DFT results

According to HSE06 on r²SCAN geometries, an In atom (bonded to 5 O; 2.52 Å from the defect) at interstitial H (charge +1; as a hydroxyl; nearest metals In at 2.3 Å, Ga at 2.4 Å, In at 2.5 Å, Ga at 2.6 Å and Ga at 2.9 Å) in InGaZnO₄ with an amorphous structure (remark: such values missed their lab check, which had only other elements; a learned potential made the glass) has a quadrupole coupling C_Q of ¹¹⁵In of 104 MHz.